* 6H-SiC (P63mc): PBEsol relative energy E_rel (reference: R3m structure) -0.81 meV per atom